* ordered Ge<sub>0.5</sub>Si<sub>0.5</sub>O<sub>2</sub>(001) surface [P-42<sub>1</sub>m, tetragonal], thickness t = 11.2 Å: PBEsol ionization potential 6.43 eV